DFT-r2SCAN run on tetragonal CdCu2SnTe4 in I-42m, +1.5% [100] uniaxial strain finished: strain-induced change in total energy = 0.726 meV atom⁻¹, uniaxial tensile stress (negative in compression) = 0.541 GPa
MS1 run on tetragonal BMg3N3 in P4/mmm, +1.5% [001] uniaxial strain finished: strain-induced change in total energy = 1.789 meV atom⁻¹, uniaxial tensile stress (negative in compression) = 3.869 GPa
SOGGA run on Cu2HgSnTe4 in I-42m, -1.2% uniaxial strain along [001] finished: strain-induced change in total energy = 0.424 meV atom⁻¹, uniaxial tensile stress (negative in compression) = -0.380 GPa
MACE-MPA-0 (machine-learned potential) run on double perovskite GeLa2MgO6, -3% (0001) biaxial strain, out-of-plane dimension fixed finished: strain-induced change in total energy = 27.03 meV atom⁻¹, average in-plane stress (tensile positive) = -12.88 GPa
AM05 run on hexagonal NaSbSr in P63/mmc, uniaxial strain ∥ [1-100]: +1%, transverse dimensions constant finished: strain-induced change in total energy = 0.319 meV atom⁻¹, uniaxial tensile stress (negative in compression) = 0.441 GPa
DFT (LDA) run on W2MoS2Se2Te2 in P3m1, +3% biaxial strain in the (0001) plane finished: strain-induced change in total energy = 24.94 meV atom⁻¹, average in-plane stress (tensile positive) = 6.128 GPa
PET-MAD-S 1.6 (machine-learned potential) run on cubic Pb in Im-3m, uniaxial strain ∥ [001]: +1%, transverse dimensions constant finished: strain-induced change in total energy = 0.373 meV atom⁻¹, uniaxial tensile stress (negative in compression) = 0.372 GPa
PET-OMAD-S (machine-learned potential) run on monoclinic ordered Cs2Cd0.5Zn0.5Ge in C2/m, +3% (001) biaxial strain, out-of-plane dimension fixed finished: strain-induced change in total energy = 6.457 meV atom⁻¹, average in-plane stress (tensile positive) = 0.834 GPa
PET-OMat-S (machine-learned potential) run on tetragonal Ge3Mo5 in I4/mcm, applied [100]–[001] shear of +1.5% finished: strain-induced change in total energy = 0.797 meV atom⁻¹, tangential stress = 1.121 GPa
MACE-MPA-0 (machine-learned potential) run on monoclinic ordered SrNiSn0.5Si1.5 in Cm, -0.75% [100] uniaxial strain finished: strain-induced change in total energy = 0.362 meV atom⁻¹, uniaxial tensile stress (negative in compression) = -0.773 GPa
DFT-PBEsol run on hexagonal Ir3Mo in P63/mmc, under biaxial strain of -0.5% in the (0001) plane finished: strain-induced change in total energy = 1.760 meV atom⁻¹, average in-plane stress (tensile positive) = -3.861 GPa
SevenNet-l3i5 (machine-learned potential) run on orthorhombic CuMoNbTi in Pmmm, under biaxial strain of +1.5% in the (001) plane finished: strain-induced change in total energy = 2.478 meV atom⁻¹, average in-plane stress (tensile positive) = 1.637 GPa
DFT-PBEsol run on triclinic BGaIn2NP3 in P1, under biaxial strain of -1% in the (010) plane finished: strain-induced change in total energy = 2.195 meV atom⁻¹, average in-plane stress (tensile positive) = -1.965 GPa
PET-MAD-S 1.6 (machine-learned potential) run on B19 PtTi, under biaxial strain of +1% in the (100) plane finished: strain-induced change in total energy = 3.049 meV atom⁻¹, average in-plane stress (tensile positive) = 3.067 GPa
DFT-r2SCAN run on trigonal GeInP in P3m1, under biaxial strain of -1.5% in the (0001) plane finished: strain-induced change in total energy = 5.656 meV atom⁻¹, average in-plane stress (tensile positive) = -2.381 GPa
DFT-PBEsol run on Fe2Si in P-3m1, -1% biaxial strain in the (0001) plane finished: strain-induced change in total energy = 3.809 meV atom⁻¹, average in-plane stress (tensile positive) = -5.721 GPa
DFT-PBEsol run on cubic Ba2O6SnTi in Fm-3m, under biaxial strain of -2.25% in the (001) plane finished: strain-induced change in total energy = 15.44 meV atom⁻¹, average in-plane stress (tensile positive) = -8.384 GPa
MACE-MPA-0 (machine-learned potential) run on tetragonal ordered Mg0.6Hg0.4Se in I-4m2, under biaxial strain of +0.75% in the (001) plane finished: strain-induced change in total energy = 0.394 meV atom⁻¹, average in-plane stress (tensile positive) = 0.292 GPa
EAM (force field) run on tetragonal Mo5Ta2Ti in I4/mmm, uniaxial strain ∥ [110]: +1.6%, transverse dimensions constant finished: strain-induced change in total energy = 4.527 meV atom⁻¹, uniaxial tensile stress (negative in compression) = 5.478 GPa
PET-OMat-S (machine-learned potential) run on triclinic ordered CsAl0.5Ga0.5C2O6 in P-1, -2% [100] uniaxial strain finished: strain-induced change in total energy = 2.150 meV atom⁻¹, uniaxial tensile stress (negative in compression) = -2.468 GPa
PET-OMat-S (machine-learned potential) run on Cu3Au-type InNi3, applied [001]–[110] shear of +1.5% finished: strain-induced change in total energy = 0.857 meV atom⁻¹, tangential stress = 1.398 GPa
PET-OMAD-S+D3(BJ) (machine-learned potential) run on orthorhombic AsCaMgPSr in Cmc21, under biaxial strain of +2.4% in the (100) plane finished: strain-induced change in total energy = 6.465 meV atom⁻¹, average in-plane stress (tensile positive) = 1.752 GPa
DFT-r2SCAN run on orthorhombic Bi2O6Te in Cmce, uniaxial strain ∥ [010]: +2%, transverse dimensions constant finished: strain-induced change in total energy = 1.927 meV atom⁻¹, uniaxial tensile stress (negative in compression) = 2.847 GPa
PET-MAD-S 1.6+D3(BJ) (machine-learned potential) run on monoclinic Ca6LiN3Na2Se3 in C2/m, under biaxial strain of -1.5% in the (100) plane finished: strain-induced change in total energy = 3.857 meV atom⁻¹, average in-plane stress (tensile positive) = -2.196 GPa